We ran hybrid DFT (HSE06) on Cr<sub>2</sub>Fe<sub>3</sub>Cu<sub>5</sub>S<sub>10</sub> in P1, triclinic and found that its calculated least direct gap is 1.54 eV and its density is 4.19 g/cm³.
When chalcopyrite AlCuTe<sub>2</sub> is calculated with hybrid DFT (HSE06), the calculated least direct gap is 2.20 eV. Measurements on AlCuTe2 (I-42d) find a band gap of 2.06 eV (approximate).